formula; space group; case; method; remark; P_min (q = +1, EF at VBM), lowest principal value of the elastic dipole tensor Pij (P > 0 for expansion) [eV]; middle eigenvalue of the elastic dipole tensor, charge state +1, EF at the valence band maximum (positive for lattice expansion) [eV]; maximum eigenvalue of the elastic dipole tensor Pij for q = +1 and EF = E_VBM (positive = expansive) [eV]
monoclinic HfO2; #14; interstitial Ta, in its lowest form at each charge; DD-r2SCAN; not checked against measurements; 9.1; 21.1; 24.2
4H-SiC; -; vacancy-Ge pair (V_C–Ge_Si), in its lowest form at each charge; DD-r2SCAN; not checked against measurements; -3.9; -1.0; 9.8